First-principles data

compound  symmetry  system  method  remark  result
clean ruthenium (0001) surface  -  reaction [C2H3O2]* + Ru(EtCp)(dmpd) → dmpd* + [C2H3O2]Ru(EtCp)* (Ru(EtCp)(dmpd) = (2,4-dimethylpentadienyl)(ethylcyclopentadienyl)ruthenium) at a full inhibitor layer of acetic acid (bound by AcOH → C2H3O2* + ½ H2; 7.6 per nm²), supercell area 1.57 nm², p_gas = 10 Pa  transition-state theory on optB88-vdW//r2SCAN+rVV10  not checked against measurements; a surface atom is drawn up, over an unknown barrier; from a constrained structure, not a true saddle; its electronic state is in doubt; with estimated vibrations  log10 of the rate constant of the reaction from the adsorbed state in s⁻¹ (250 °C) -62.1
amorphous InGaZnO4 of low density (5.53 g/cm³)  -  Zn atom (neighbours O at 1.84 and 1.86 Å; nearest metal Ga at 2.56 Å; 1.8 Å from the defect) at an O vacancy (charge +1; the missing O was bonded to 2 Ga and 2 Zn; nearest metals Zn at 1.8 Å, Ga at 2.1 Å, Ga at 2.4 Å, Zn at 2.6 Å and Ga at 3.1 Å)  r2SCAN  a learned potential made the glass; this form is never the stable one in HSE06  net s spin on the atom (in its PAW sphere) 0.041 electrons; net p spin on the atom (in its PAW sphere) 0.061 electrons; net d spin on the atom (in its PAW sphere) 0.032 electrons
monoclinic hafnium oxide  -  C dopant on an O site neighboring a vacant O site, charge +1, spin 1/2, on the O site with 4 Hf at a mean 2.20 Å and the O site with 3 Hf at a mean 2.08 Å, about C1 symmetry, nucleus: C with 4 Hf at 2.12 to 2.37 Å, part of the defect and with the most spin  HSE06  this charge is never the stable one  isotropic ¹³C hyperfine coupling a 29.4 MHz; axial ¹³C hyperfine coupling b (A∥ = a + 2b) 58.3 MHz; net spin on the atom (in its Voronoi cell) 0.689 electrons; net s spin on the atom (in its PAW sphere) 0.016 electrons; net p spin on the atom (in its PAW sphere) 0.339 electrons
Al,Ga-codoped polar orthorhombic (Pca2_1) Hf0.5Zr0.5O2 with Al on 6.25% and Ga on 6.25% of the cation sites and compensating vacancies on 3.12% of the O sites  -  σ = 0, single SQS configuration, Hf14Zr14Al2Ga2O62  HSE06  not checked against measurements; the polar phase is strongly distorted  mean optical permittivity 4.36
cobalt  P63/mmc, #194  self-supporting film (orientation (0001), thickness 1.39 nm), [11-20] transport, 7 ML slab, 300 K  r2SCAN on rescaled PBEsol geometries  not checked against measurements  ballistic conductance per width (Fermi level shifted by -0.2 eV) 17.5 G₀/nm; ballistic conductance per width (Fermi level shifted by -0.1 eV) 18.9 G₀/nm; ballistic conductance per width (Fermi level shifted by +0.1 eV) 20.7 G₀/nm; ballistic conductance per width (Fermi level shifted by +0.2 eV) 20.0 G₀/nm
a free-standing (100) film of 6 cation layers cut from polar orthorhombic (Pca21) ZrO2  -  polar axis c, with 3 H2O taken up on each face per 26 Å² cell  HSE06 on r2SCAN+rVV10 geometries  this method missed its lab check; some molecules are loosely bound and turn easily; sensitive to the arrangement of H; the k-mesh can miss a band edge  ionisation energy (from the bulk band edge, face with the higher vacuum level) 7.35 eV; ionisation energy (from the bulk band edge, face with the lower vacuum level) 7.30 eV
a single W adatom on Cu(100) under 1.5% of biaxial compression  -  -  r2SCAN+rVV10  functionals disagree on its spin  distance to the nearest Cu atom (at its lowest site) 2.50 Å; height above the clean surface's outermost atom (at its lowest site) 1.78 Å; Bader charge (at its lowest site) 0.26 e; magnitude of its Hirshfeld spin moment (at its lowest site) 3.31 μB
gaseous AlMe(iBu)  -  name: isobutyl(methyl)aluminium  PBE0-D3(BJ)//ωB97X-D3(BJ)  -  adiabatic ionization energy 5.81 eV
clean silicon (001) surface with a 2×1 reconstruction  -  reaction SiH3Cl(g) → SiH3* + Cl* (dissociative adsorption; the two halves go to facing atoms of two dimer rows) at whichever two nearby dimer atoms give the lowest path (bare Si and bare Si), 2.36 nm² surface cell  r2SCAN+rVV10  not checked against measurements; a state with two lone dangling bonds may have a lower, spin-polarized form  reaction energy (from the separated reactants to the product) -2.08 eV
zinc blende gallium arsenide  F-43m, #216  As interstitial, charge 0, spin 1/2, about Cs symmetry, nucleus: As with 1 As at 2.38 Å and 3 Ga at 2.38 to 2.59 Å, part of the defect, 2.38 Å from the atom with the most spin  HSE06  the isotropic part lacks core polarization; in a test radical the isotropic part was over 25% off the all-electron value  principal ⁷⁵As hyperfine value (smallest in size) -108 MHz; principal ⁷⁵As hyperfine value (middle in size) -116 MHz; principal ⁷⁵As hyperfine value (largest in size) 151 MHz
the gas-phase dissociative ionization e⁻ + ZnMe2(PMe3) → ZnMe(PMe3) + CH3⁺ + 2 e⁻  -  -  r2SCAN-D4//ωB97X-D3(BJ)  not checked against measurements  thermochemical threshold energy at 0 K 13.04 eV
La3Pd4Si4  Immm, #71  r2SCAN-optimized geometry with lattice parameters a < b < c  r2SCAN + SOC  -  mean Fermi velocity 4.11 ×10⁵ m/s
amorphous Al2O3 surface bearing 7.2 OH groups per nm²  -  reaction O-[C4H12NSi]* + WF6 → O-WF5* + [C4H12NSi]F at a full inhibitor layer of bis(dimethylamino)dimethylsilane (bound by SiMe2(NMe2)2 + H* → SiC4H12N* + C2H7N; 1.8 per nm²), less one molecule per cell,, 1.11 nm² supercell  optB88-vdW//r2SCAN+rVV10  not checked against measurements; an unconfirmed saddle; one patch of a glass that a learned potential made; other bonds change too; the slab has a lower form  transition-state energy (relative to the separated reactants) -0.38 eV; activation barrier (from the adsorbed state) 0.54 eV
pristine (100) face of TiN  -  ordered monolayer of the phosphonic acid C4H11O3P (R-PO(OH)2 → RPO3* + H2, R = butyl), grafting density 4.48 molecules/nm², 2 per simulation cell  rev-vdW-DF2  not checked against measurements  reaction energy per molecule (from the uncoated surface and the gas, negative if favourable) -2.83 eV; reaction energy per area (from the uncoated surface and the gas, negative if favourable) -12.7 eV/nm²; work function of the uncoated surface 3.19 eV
gaseous FeO(OH)  -  name: hydroxooxoiron  ωB97M-V//ωB97X-D3(BJ)  not checked against measurements; the double hybrid and the other functionals disagree; a ground state's spin is unsure  adiabatic ionization energy 9.76 eV
2H-WS2 (P63/mmc) with As on 1.56% of the S sites (5.7×10²⁰ cm⁻³)  -  bulk layered crystal, periodic array of neutral dopants, at the undoped r2SCAN+rVV10 lattice, no spin-orbit coupling  LAK on r2SCAN+rVV10 geometries  the same calculation in HSE06 missed its lab check  optical effective mass of the holes 0.773 m_e; unscreened plasma energy 1.01 eV
gas-phase dissociation GeMe3(dmae)⁺ → GeMe3 + dmae⁺ (rearranged)  -  dmae: 2-dimethylaminoethoxo  ωB97M-V//ωB97X-D3(BJ)  not checked against measurements  dissociation energy at 0 K 1.64 eV
zinc blende Ge0.5Si0.5  -  Na dopant on a Si site  DD-RSH-CAM  a further charge may be stable  highest stable charge 1 e; lowest stable charge -2 e
sublimation Al2(C7H13N2)2(Me)4(s) → Al2(C7H13N2)2(Me)4(g) (C7H13N2 has SMILES CC(C)[N-]C1=NCCC1)  -  molecular crystal, SG P21/c, 2 f.u./primitive cell  r2SCAN-D4//rev-vdW-DF2  the same calculation in rev-vdW-DF2 missed its lab check on differences between like compounds  static sublimation energy (no vibrations) 132.0 kJ/mol; sublimation enthalpy at 298 K 126.9 kJ/mol; D4 dispersion part of the static sublimation energy 84.4 kJ/mol
the reaction SiI3* → SiI2* + I* on Mo(110)  -  -  harmonic transition-state theory on rev-vdW-DF2  this method missed its lab check on barriers; a reactant or product has no intact minimum; further bonds break past the saddle  log10 of the forward rate constant in s⁻¹ (200 °C) 12.2; log10 of the forward rate constant in s⁻¹ (300 °C) 12.2; log10 of the forward rate constant in s⁻¹ (400 °C) 12.2
amorphous multicomponent oxide with In, Ga and Zn cations in a mole ratio of 4:2:3  -  Ga atom (bonded to 5 O; to 4 O without the defect; 2.39 Å from the defect) at an O vacancy (charge +2; the missing O was bonded to 2 In and 1 Ga; nearest metals In at 2.3 Å, In at 2.3 Å, Ga at 2.4 Å, Zn at 2.6 Å and Zn at 3.4 Å)  LAK on r2SCAN geometries  such values missed their lab check; a learned potential made the glass  quadrupole coupling C_Q of ⁷¹Ga 31.1 MHz
the gas-phase reaction P(OEt)3 → PH(OEt)2 + MeCHO  -  -  transition-state theory on CCSD(T)//PBE0-D3(BJ)  not checked against measurements  log10 of the high-pressure rate constant in s⁻¹ (200 °C) -17.0; log10 of the high-pressure rate constant in s⁻¹ (300 °C) -11.8; log10 of the high-pressure rate constant in s⁻¹ (400 °C) -8.1
an uncharged 180° domain wall in an NbOI2-type monolayer of NbOI2  -  started between two pairs of chains, two walls per 4 cells  PBEsol  not checked against measurements; the wall may be at a saddle, and functionals differ widely  wall energy (negative if stripes are preferred) -0.02 meV/Å; wall width (from the steepest gradient between rows) 4.5 Å; peak polar displacement between the walls as a share of the uniform layer's 1
amorphous multicomponent oxide with In, Ga and Zn cations in a mole ratio of 1:2:1  -  O atom (bonded to 1 In, 2 Ga and 1 Zn; 2.83 Å from the defect) at an O vacancy holding two H (charge +2; as one H on metal and a hydroxyl; the missing O was bonded to 1 In, 2 Ga and 1 Zn; nearest metals Ga at 1.7 Å, Ga at 2.2 Å, In at 2.4 Å, Zn at 2.5 Å and Zn at 3.6 Å)  r2SCAN  not checked against measurements; a learned potential made the glass; without the cell's charged background, about 0.2 eV higher per unit of positive charge; with the core hole its sign may differ  initial-state O 1s binding-energy shift (relative to its element's mean in the defect-free film) 0.17 eV; initial-state O 1s binding-energy shift (relative to the same atom without the defect) -0.25 eV
SiF4 on 1 ML H-capped 4H-SiC(0001) (one H atop each top Si)  -  undissociated, 1.02 molecules/nm²  RPBE-D3//r2SCAN+rVV10  not checked against measurements  adsorption energy (negative if bound) -0.17 eV
(0001) surface of α-quartz (SiO2) with 9.7 geminal silanol groups per nm²  -  surface O atom (bonded to Si, and to W of the adsorbate; accepting an H bond from O; 0.3 Å above the adsorbate-free surface's top heavy atom) beside reacted W(NtBu)2(NMe2)2 (turned into C12H31N4W (with H from the slab, on O)), adsorption density 0.70 nm⁻²  r2SCAN on r2SCAN+rVV10 geometries  other products may be lower  Bader charge of O (ground state) -1.50 e; Bader charge of O (with the core hole, counting its charge) -0.87 e
Mo(HCl)(NH)Cl bound to the (001) face of β-Mo2N terminated by both molybdenum and nitrogen  -  -  rev-vdW-DF2  some starts fell apart, so it may be short-lived  N-H bond length within the adsorbate 1.02 Å
gaseous RhOCl  -  name: chlorooxorhodium  CCSD(T)//ωB97X-D3(BJ)  not checked against measurements; spin-contaminated  vertical electron affinity 2.51 eV
gas-phase reaction PH2(NHtBu) → PH2(NH2) + Me2C=CH2  -  -  ωB97M-V//PBE0-D3(BJ)  not checked against measurements  reaction enthalpy at 298 K 70.7 kJ/mol; Gibbs energy of reaction at 298 K and 1 bar 17 kJ/mol; Gibbs energy of reaction at 500 K and 1 bar -19 kJ/mol; Gibbs energy of reaction at 700 K and 1 bar -55 kJ/mol
glassy Ga2O3  -  O atom (of a hydroxyl; neighbours Ga at 1.85 Å (which has 4 O), Ga at 1.94 Å (5 O); H at 0.969 Å; 0.97 Å from the defect) at interstitial H (charge -1; as a hydroxyl; nearest metals Ga at 2.4 Å, Ga at 2.4 Å, Ga at 2.8 Å, Ga at 3.0 Å and Ga at 3.3 Å)  r2SCAN  such values missed their lab check; a learned potential made the glass; metals trap two of the electrons, and in HSE06 such forms are almost never as stable as charge +1; includes a lasting rearrangement of the glass; the sign means little, as η is near 1  quadrupole coupling C_Q of ¹⁷O -7.06 MHz; field-gradient asymmetry η 0.93
Ge(100)-(2×1), with one OH and one H on each dimer, and every OH on the same side of the row  -  etch step (*Ge)2(*GeH)Ge(OH) + HCl(g) → (*Ge)2(*GeH)GeCl + H2O(g) (HCl replacing OH), at the Ge that starts bonded to O at 1.80, Ge at 2.44, Ge at 2.45 and Ge at 2.52 Å, whose 1.80 Å bond breaks, 1.28 nm² cell  HSE06-D3(BJ)//r2SCAN+rVV10 with a CCSD(T) cluster correction  not checked against measurements  reaction energy (from the separated reactants to the separated products) -0.59 eV; reaction energy (from the separated reactants to the adsorbed products, before desorption) -1.15 eV; desorption energy of the gaseous product 0.55 eV
2H-tungsten disulfide  -  interstitial Ag  HSE06  this charge state isn't settled  distance from the Ag atom to its nearest neighbour, S (charge -1) 2.52 Å